First-principles data

[DFT-r2SCAN] monoclinic Ge2MgO4Zn (space group #6), Pm-type order, 58% pairs of dissimilar atoms: energy relative to the Pm order with 50% unlike pairs = -67.86 meV/atom